Computed values

- aqueous-phase [Ga(C2H3N3)2(OH)(H2O)3]2+, octahedral, singlet, ligand bound by 2 ring N, protonated at ring N ×2; ligand, in any protonation state: 1,2,4-triazole: B3LYP-D4/C-PCM with 12 explicit outer waters average distance from gallium to the nitrogen donor in the ligand's ring 2.056 Å, average Ga–O distance to the hydroxo ligands 1.895 Å, average gallium–water bond length 2.060 Å, total number of HBs donated to the outer solvating waters 7, number of hydrogen bonds donated to the solute by outer-shell water molecules 3